First-principles data

BaBi<sub>4</sub>O<sub>6</sub>Cl<sub>2</sub> [No. 139] by r2SCAN+rVV10 -> electrons per atom (filled shells, Ba 5p) 5.9, band centre from the Fermi level (filled shells, Ba 5p) -10.35 eV, electrons per atom (filled shells, Bi 6s) 1.7, band centre from the Fermi level (filled shells, Bi 6s) -9.93 eV, electrons per atom (filled shells, Bi 6p) 1.5, band centre from the Fermi level (filled shells, Bi 6p) -4.67 eV
YPd<sub>6</sub>Zn<sub>6</sub> [No. 71] by r2SCAN meta-GGA -> mean interband ε2 from 800 to 2500 nm 42
ilmenite-type TlSbO<sub>3</sub> by r2SCAN + spin-orbit coupling -> valence spin splitting 0.00 meV, valence spin splitting coefficient α 0.00 eV Å, conduction spin splitting 0.00 meV, conduction spin splitting coefficient α 0.00 eV Å
Ca<sub>3</sub>ScIn<sub>4</sub> [No. 123] by r2SCAN meta-GGA -> interband ε2 (0.5 eV) 51, interband ε2 (0.75 eV) 45, interband ε2 (1 eV) 22, interband ε2 (1.25 eV) 19, interband ε2 (1.5 eV) 19, interband ε2 (2 eV) 17